First-principles data

Formula; Symmetry; System; Method; Remark; Result
Ti₂AlC; P6₃/mmc; phosphorus trapped by the aluminum vacancy, 6 Ti and 6 Al around the P atom, energy to form the vacancy counted, P2 gas as the P source, removed Al placed in a pure Al reservoir; r2SCAN+rVV10 on rescaled r2SCAN geometries; not checked against measurements; "solution energy without ZPE correction -1.93 eV; dissolution energy with r2SCAN zero-point correction -1.93 eV"
adsorbed Pt monomer at a type-B step (triangular microfacet) on Au(111); -; -; transition-state theory on r2SCAN+rVV10; "this method missed its lab check on barriers; the adatom is metastable, as it's lower once it enters or rearranges the surface"; "jump rate per path over the step edge to the lower terrace at 25 °C 0.11 s⁻¹; jump rate per path over the step edge to the lower terrace at 100 °C 52 s⁻¹; jump rate per path over the step edge to the lower terrace at 250 °C 57000 s⁻¹; jump rate per path over the step edge to the lower terrace at 400 °C 2.8e+06 s⁻¹"
hydroxylated m-HfO₂(1̄11) with 2.3 terminal and 2.3 bridging OH per nm²; -; reaction O-H* + PCl3 → O-PCl2* + HCl (first ligand exchange), periodic cell with a 1.31 nm² cross section; HSE06-D3(BJ)//r2SCAN+rVV10; "r2SCAN+rVV10 missed its lab check on barriers; the barrier may be largely the molecule's release from another site; the saddle covers only part of the step"; "forward barrier from the adsorbed state 0.61 eV; TS energy relative to isolated reactants -0.39 eV; effective activation barrier E_eff (maximum height of any state above any preceding state, desorption included) 1.11 eV"
La/Ta co-substituted Pca2₁ Hf₀.₅Zr₀.₅O₂ (La on 6.25% of cation sites, Ta on 6.25% of cation sites); -; polar-phase (001) in-plane lattice, ε∥ = -2%, this phase in its lowest-energy epitaxial orientation, single quasirandom Hf₁₄Zr₁₄La₂Ta₂O₆₄ supercell; r2SCAN+rVV10; -; "volume per cation 34.03 Å3; average biaxial film stress σf (compressive negative) -1.2 GPa"
interstitial Ag in amorphous BN with sp²-hybridized bonding; -; q = +1, mean over supercells; DD-PBE0 on r2SCAN geometries; "not checked against measurements; the glass is a bond-switching model"; migration barrier over 10 Å from the lowest-energy site 1.59 eV
HfF4(100) with one added HfF4 unit; -; ligand transfer F* + BCl3 → Cl* + BFCl2, which hands Cl to the added Hf atom (originally bonded to 6 F), 1.52 nm² cell; HSE06-D3(BJ)//r2SCAN+rVV10; "r2SCAN+rVV10 missed its lab check on barriers; a higher saddle may lie on the way; a more strongly bound state lies off this path"; max_(i<j) (Ej − Ei) along the reaction path, including desorption 0.53 eV
bare monoclinic ZrO2(-111); -; "surface Zr atom (bonded to 6 O, and to F of the adsorbate; 1.3 Å below the adsorbate-free surface's top heavy atom; one of 2 alike) beside intact adsorbed BF3, coverage 0.75 per nm²"; r2SCAN ΔSCF on r2SCAN+rVV10 geometries; "its lab check passed, but had no case like this; less sure for a transition metal in a compound"; "XPS chemical shift of Zr 3d5/2 from the substrate component 0.20 eV; initial-state Zr 3d5/2 chemical shift referenced to the substrate signal 0.09 eV; relaxation contribution to the Zr 3d5/2 chemical shift with respect to the substrate peak 0.11 eV"
4H-SiC; -; mercury incorporated on the silicon sublattice, 4H polytype, charge +1, spin 3/2, on the hexagonal site of Si, about C3v symmetry, nucleus: Hg with 4 C at 2.18 to 2.19 Å, part of the defect, 2.18 Å from the atom with the most spin; PBEsol on HSE06 geometries; the isotropic part lacks core polarization; "isotropic hyperfine constant a_iso of mercury-199 -374 MHz; anisotropic ¹⁹⁹Hg hyperfine constant b (A∥ = a + 2b) -2.50 MHz"
a-In–Ga–Zn–O with cation ratio In:Ga:Zn = 3:2:1; -; "O atom (neighbours Ga at 1.91 Å (which has 4 O), Ga at 2.02 Å (6 O), In at 2.16 Å (4 O), In at 2.29 Å (6 O); 2.45 Å from the defect) at interstitial H (charge -1; as H on metal; nearest metals Ga at 1.7 Å, In at 2.1 Å, In at 2.1 Å, In at 2.9 Å and Ga at 3.2 Å)"; HSE06 on r2SCAN geometries; "such values missed their lab check; a learned potential made the glass; usually not the lowest form at this charge; the sign means little, as η is near 1"; "electric quadrupole coupling constant C_Q of the O-17 nucleus 2.34 MHz; quadrupolar asymmetry parameter ηQ 0.85"
the second transition state in the aqueous cleavage of the Ge-O bond of Ge(GeH3)(OH)2-OGeH3 (a cluster model of germanium's native oxide) by F⁻; -; "3 further explicit waters, etchant at 1 mol/L, associative path; at this point: Ge-O breaks"; B3LYP-D4/C-PCM; -; "Ge–O distance to the leaving group 2.771 angstrom; magnitude of the imaginary frequency ν‡ 70 cm^-1"
RuSi; Pm3̄m; shear plane (112), shear direction [111̄], remaining stresses zero; r2SCAN; -; "volumetric strain at a shear strain of 1.4% 0.0 %; volumetric strain at a shear strain of 3.5% 0.1 %; volumetric strain at a shear strain of 7% 0.5 %; volumetric strain at a shear strain of 10.5% 1.0 %"
reaction Ni(dmap)2(g) + 3 SiH2I2(g) → NiSi(s) + 2 SiI3OCH(CH2N(CH3)2)(CH3)(g) + 3 H2(g); -; dmap: 1-dimethylamino-2-propoxide; ωB97M(2) with measured sublimation enthalpies and rev-vdW-DF2's formation energy of the solid; the same calculation in ωB97M-V missed its lab check; heat of reaction at 298 K (ΔH) -3.11 eV
reaction Ru(cyclo[C(CH(CH3)2)CHCHC(CH2)CHCH])(chd)* → Ru(chd)* + cyclo[C(CH(CH3)2)CHCHC(CH2)CHCH]* on Ru(0001); -; chd: 1,3-cyclohexadiene; harmonic transition-state theory on optB88-vdW//rev-vdW-DF2; "the same calculation in rev-vdW-DF2 missed its lab check on barriers; an adsorbate's ring lies on the surface, and has nearly left its metal"; "log10 of the forward rate coefficient in s⁻¹ at 200 °C 5.6; log10 of the forward rate coefficient in s⁻¹ at 300 °C 6.9; log10 of the forward rate coefficient in s⁻¹ at 400 °C 7.8"
NbAl₃; I4/mmm; vacancy-assisted rhodium migration, on the Al sublattice, in a pair with one Al vacancy; optB86b-vdW on r2SCAN geometries; not checked against measurements; solute–vacancy binding energy (positive = attractive) -0.24 eV
TaP; I4₁md; unsupported 1.14-nm-thick nanosheet with (001) faces, made, thickness: 8 atomic layers, termination: asymmetric (Ta on top), top-side adsorbate: ordered Cl at 9 atoms/nm², temperature: 300 K, transport axis: in-plane <100> with the higher conductance; RPBE on rescaled r2SCAN geometries; not checked against measurements; "ballistic conductance per unit width G/W 6.71 G₀/nm; area-normalized ballistic conductance 0.453 ×10¹⁵ S/m²; conductance per unit cross section relative to bulk in the ballistic limit 8.98; relative conductivity σ/σ_bulk (constant-τ approximation, same τ for both) 7.30"
zincite (ZnO); -; ruthenium incorporated on the zinc sublattice, charge 0, spin 2, about Cs symmetry, nucleus: Ru with 4 O at 2.08 to 2.21 Å, part of the defect and with the most spin; r2SCAN on HSE06 geometries; not checked against measurements; CQ(¹⁰¹Ru) -178 MHz
TiSi₂; Fddd; unsupported 3.1-nm-thick nanosheet with (111) faces, made, [101̄] transport at 300 K, thickness of 50 atomic layers, both outermost layers Si, each 0.28 Å from the subsurface Si layer as cut, lattice parameters ordered a < b < c; PBEsol on rescaled r2SCAN geometries; "not checked against measurements; partly reconstructed from the ideal cut"; "ballistic conductance per unit width G/W 17.7 G₀/nm; area-normalized ballistic conductance 0.443 ×10¹⁵ S/m²; conductance per unit cross section relative to bulk in the ballistic limit 0.757; relative conductivity σ/σ_bulk (constant-τ approximation, same τ for both) 0.496"
Ir(hfac)(CO)₂(ads) → Ir(hfac)(CO)(ads) + CO(ads) on Ir(111) bearing 15.5 Zn atoms per square nanometre; -; 1.61 nm² cell, hfac: hexafluoroacetylacetonate; harmonic transition-state theory on r2SCAN+rVV10//rev-vdW-DF2; "the same calculation in rev-vdW-DF2 missed its lab check on clean surfaces' barriers; may be too fast, as any rise to the separated fragments isn't counted"; "log10 of the forward rate coefficient in s⁻¹ at 200 °C -0.3; log10 of the forward rate coefficient in s⁻¹ at 300 °C 2.1; log10 of the forward rate coefficient in s⁻¹ at 400 °C 3.7; log10 of the reaction probability per incident gas molecule at 300 °C -1.6"
the reaction CF3C(O)CC(CF3)O* → CF2C(O)CC(CF3)O* + F* on Rh(100); -; -; optB88-vdW//rev-vdW-DF2; the same calculation in rev-vdW-DF2 missed its lab check; Ea from the adsorbed reactant 0.95 eV
H-covered Si(111) (one H on each first-layer Si) after incorporating 1.7 HF units per nm² of surface; -; recoil ejection of Si from the surface, kick along the outward normal to the Si atom and not to its ligands, which has 1 Si-Si, 2 Si-F and 1 Si-H bonds to the surface or its ligands and lies 0.65 Å below the highest atom, 1.15 nm² cell at 0 K; RPBE on r2SCAN geometries; the same calculation in r2SCAN missed its lab check on differences between elements' cohesive energies; unrelaxed removal energy of neutral Si (all atoms fixed) 13.98 eV
ordered Mg₀.₂₅Zn₀.₇₅Se; P4̄3m; palladium incorporated on the zinc sublattice, ordered alloy; r2SCAN; -; "Bader charge of the Pd atom in charge state 0 0.30 e; Bader charge of the Pd atom in charge state -1 0.14 e"
a-In–Ga–Zn–O with cation ratio In:Ga:Zn = 2:1:1; -; "O atom (bonded to 2 In and 2 Ga; 2.57 Å from the defect) at an O vacancy with one H 2.1 Å away (charge -1; as H on metal; the missing O was bonded to 2 Ga and 1 Zn; the metals nearest to the vacant site are Ga at 1.6 Å, Zn at 1.9 Å, Ga at 1.9 Å, Ga at 2.7 Å and Zn at 3.4 Å)"; HSE06 on r2SCAN geometries; "such values missed their lab check; a learned potential made the glass; it may ionize in a larger cell; metals trap two of the electrons, and in HSE06 such forms are almost never as stable as charge +1"; electric quadrupole coupling constant C_Q of the O-17 nucleus -2.40 MHz
gas-phase dissociative ionization MoF₅(hmds) + e⁻ → MoF₅ + hmds⁺ (rearranged) + 2 e⁻; -; hmds: bis(trimethylsilyl)amido; ωB97M-V//ωB97X-D3(BJ); not checked against measurements; thermochemical onset at 0 K 7.88 eV
elementary step Al(CH₃)₃* → Al(CH₃)₂* + CH₃* over the Al termination of RuAl(100) in the presence of preadsorbed chlorine (5.6 atoms/nm²); -; simulation cell of 1.07 nm² in the surface plane; harmonic transition-state theory on RPBE//rev-vdW-DF2; the search may have missed a lower arrangement of the layer; "log10 of the forward rate coefficient in s⁻¹ at 200 °C 9.4; log10 of the forward rate coefficient in s⁻¹ at 300 °C 10.2; log10 of the forward rate coefficient in s⁻¹ at 400 °C 10.9; log10 of the reverse rate constant in s⁻¹ at 300 °C, per site at unit coverages 5.3; log10 of the reactive sticking coefficient at 300 °C, neglecting site blocking by the layer -10.8"
amorphous-phase Ga₂O₃; -; Ga atom (bonded to 6 O at 1.92 to 2.16 Å), defect-free, melt-quenched sample 5; HSE06 on r2SCAN geometries; "such values missed their lab check; a learned potential made the glass"; ⁷¹Ga quadrupole coupling C_Q (eQV_zz/h) 14.0 MHz
6-atom bismuth nucleus on the clean MgO(100) surface; -; no reaction with the surface; r2SCAN+rVV10; "this method missed its lab check; the flat form isn't level"; energy change on going from the flat-lying to the heaped or upright form -1.56 eV
Cu; Fm3̄m; cleavage along a (100) plane decorated with B interstitials, B coverage 3.92 atoms nm⁻² or 1 per 4 primitive 1×1 cells, no net cell charge, cleavage through a 1.79 Å interlayer gap; r2SCAN+rVV10 on r2SCAN geometries; not checked against measurements; "change in work of separation per B solute atom vs. the undoped crystal, without surface relaxation -0.67 eV; σ_max of the rigid traction–separation curve (estimated at the r²SCAN peak position) 24.0 GPa; estimated change in peak cohesive stress (σ_max − σ_max,pure)/σ_max,pure at the r2SCAN peak-traction opening -4.9 %"
unsupported 6-cation-layer (001) slab cleaved from ferroelectric o-ZrO₂ (Pca21); -; polar c axis, 1×2 cell, 2 OH⁻ on the P+ face and 2 H⁺ on the P− face, 2 In_Zr + 1 V_O per 53 Å² cell, In in the outermost cation layer of the P− face; r2SCAN on r2SCAN+rVV10 geometries; not checked against measurements; energy of solution per In ion, bixbyite In₂O₃ taken up, monoclinic ZrO₂ given off -0.100 eV per In
surface step Al(C₂H₅)Cl₂* → AlCl₂* + C₂H₅* on aluminum/copper-terminated η2-CuAl(001), cell axes b < c < a; -; -; harmonic transition-state theory on RPBE//rev-vdW-DF2; -; "log10 of the forward rate coefficient in s⁻¹ at 200 °C 4.9; log10 of the forward rate coefficient in s⁻¹ at 300 °C 6.2; log10 of the forward rate coefficient in s⁻¹ at 400 °C 7.1; log10 of the reverse rate constant in s⁻¹ at 300 °C, per site at unit coverages 9.6; log10 of the reaction probability per incident gas molecule at 300 °C -1.3"
zinc-blende ZnSe; F-43m; Cl on Se's site next to interstitial H, charge 0, C2v symmetry; r2SCAN; -; "mean H–Zn distance over 2 neighbors of the defect H atom in a 64-site cell with one k-point 1.693 angstrom; mean Cl–Zn distance over 2 neighbors of the defect Cl atom in a 64-site cell with one k-point 2.367 angstrom; net spin magnetic moment 0 Bohr magnetons"
RhAl; Pm3̄m; vacancy-assisted calcium migration, on the Al sublattice, in a pair with one Al vacancy; optB86b-vdW on r2SCAN geometries; not checked against measurements; solute–vacancy binding energy (positive = attractive) -0.05 eV
encounter complex of the gas-phase protolysis RuOF₄ + (CH₃)₃CNH₂ → RuO((CH₃)₃CNH)F₃ + HF; -; spin-zero state; ωB97M-V//ωB97X-D3(BJ); not checked against measurements; enthalpy at 298 K with respect to the infinitely separated reactants -113.3 kJ mol⁻¹